{"formula": "monoclinic Ca8Gd15AuO32", "sg": "C2/m", "xc": "r²SCAN, from the elastic constants", "compressional wave speed in the polycrystal [km/s]": 5.19, "S-wave velocity VS of the polycrystalline aggregate [km/s]": 2.60, "Debye temperature θD calculated from elastic constants [K]": 340}
{"formula": "Ni8RhGa", "sg": "Cmmm", "xc": "r2SCAN", "maximum local magnetic moment [μ_B]": 0.88, "saturation magnetisation μ_0M_s [T]": 0.60, "unsigned degree of spin polarisation at EF [%]": 64, "FM stabilisation energy against the most favourable competing order [meV per magnetic atom]": 17}
{"formula": "KAl7Si2F30", "sg": "R-3m", "xc": "r2SCAN", "elastic shear modulus [GPa]": 30, "elastic modulus (E) [GPa]": 68}
{"formula": "rhombohedral BaYPt4", "sg": "R-3m", "xc": "r2SCAN", "surface energy of the most stable facet and termination [J/m^2]": 0.65, "WF of the most easily formed facet in its most stable termination [eV]": 1.87}
{"formula": "MgNiF6", "sg": "R-3", "xc": "DD-RSH-CAM", "calculated energy gap [eV]": 7.58}
{"formula": "monoclinic KBa3BiZn2Ge3O14", "sg": "P2_1", "xc": "r2SCAN", "bulk modulus B0 [GPa]": 64}
{"formula": "orthorhombic SrLa2UO7", "sg": "Cmcm", "xc": "PBE0", "volume per atom [Å³ per atom]": 16.4}
{"formula": "MgRh2Ga", "sg": "P63/mmc", "case": "(11-20) surface", "xc": "r2SCAN", "vacuum work function [eV]": 4.50}